First-principles data

r2SCAN predicts that trigonal AuAg2In intermetallic in P3m1 has a formation energy of -0.01 eV/atom.
r2SCAN predicts that tetragonal LaLuV2O8 (lanthanum lutetium vanadium oxide) in I-4m2 (remark: doubtful: it includes the strain energy of another functional's geometry) has a formation energy of -3.25 eV/atom.
PBEsol gives cubic ordered Mg0.75Cd0.25Se in P-43m a formation energy of -1.05 eV/atom.
PBEsol gives trigonal AlBPSb in P3m1 a formation energy of -0.06 eV/atom.
LDA gives tetragonal CsHF2 (remark: doubtful: it includes the strain energy of another functional's geometry) a formation energy of -2.48 eV/atom. When CsHF2 (I4/mcm) is measured, the formation enthalpy is -219.5 kcal/mol (298 K).
PET-OMAD-S (machine-learned potential) gives trigonal NbVSi (niobium vanadium silicide) in P3m1 a formation energy of 0.03 eV/atom.
r2SCAN predicts that trigonal TiHfCN in P3m1 has a formation energy of -0.90 eV/atom.
PBE gives tetragonal CSi5 in I-4m2 a formation energy of 0.24 eV/atom.
PBEsol predicts that cubic TiPdGe (titanium palladium germanide) in F-43m has a formation energy of -0.66 eV/atom.
PBEsol gives Mg4AgAu3 in Im-3m a formation energy of -0.52 eV/atom.
PBEsol predicts that hexagonal TaN (tantalum nitride) in P63/mmc has a formation energy of -1.12 eV/atom. Measurements on TaN (phase not stated) find a formation enthalpy of -252.3 kJ/mol (298 K).
PBEsol gives TiRuAgAl in I-4m2 a formation energy of -0.29 eV/atom.